{"formula": "cubic chlorine (Cl)", "sg": "I-43m", "xc": "rev-vdW-DF2", "CBM effective mass [m₀]": 0.93}
{"formula": "HfSi3C4", "sg": "P-43m", "case": "Imm2 order with 50% unlike pairs", "xc": "LDA (VWN)", "CBM effective mass [m₀]": 0.37}
{"formula": "rhombohedral CdAs2S4", "sg": "R-3m", "xc": "HSE06+D3", "CBM effective mass [m₀]": 0.24}
{"formula": "monoclinic C6H18BGaO", "sg": "P2_1/c", "case": "at a pressure of 1 GPa", "xc": "TM", "CBM effective mass [m₀]": 0.94}
{"formula": "orthorhombic Zn2OCl2", "sg": "Fddd", "case": "+1% [001] uniaxial strain", "xc": "r²SCAN", "CBM effective mass [m₀]": 0.32}
{"formula": "cubic SrCdYTaO6", "sg": "F-43m", "xc": "SCAN+rVV10", "CBM effective mass [m₀]": 0.82}
{"formula": "fergusonite lanthanum niobate", "xc": "HISS", "CBM effective mass [m₀]": 1.04}
{"formula": "triclinic C10H6F6N2O2", "sg": "P-1", "xc": "r2SCAN+D3(BJ)", "remark": "doubtful", "CBM effective mass [m₀]": 2.29}
{"formula": "monoclinic Zn4HfGeO8", "sg": "C2/m", "xc": "PBEsol", "CBM effective mass [m₀]": 0.27}
{"formula": "monoclinic rubidium lithium sulfide RbLi3S2", "sg": "C2/m", "xc": "r²SCAN", "CBM effective mass [m₀]": 0.39}
{"formula": "hexagonal Ba2TlPCl2", "sg": "P-6m2", "case": "under biaxial strain of +4.5% in the (0001) plane", "xc": "MS2", "CBM effective mass [m₀]": 0.39}
{"formula": "monoclinic scandium tantalum niobium oxide Sc2TaNbO8", "sg": "P2", "xc": "PBEsol", "CBM effective mass [m₀]": 1.96}